Computed values

Compound  System  Method  Remark  E<sub>ads</sub> before reaction (negative = bound) [eV]  ΔE<sub>rxn</sub> (separated reactants → product) [eV]
Si(100)-(2×1):H with one H on each dimer atom  etch step H2O2(g) → H2O (near the surface, with no covalent bond to it) + O (on a further Si and a further Si), with the surface's Si-Si parted (the first reaction of H2O2 near the Si-Ge back bond of (*Ge)2(*GeH)SiH; Ge in place of three of the site's Si neighbours), cell area 1.18 nm²  rev-vdW-DF2//r2SCAN+rVV10  not checked against measurements  -0.26  -4.63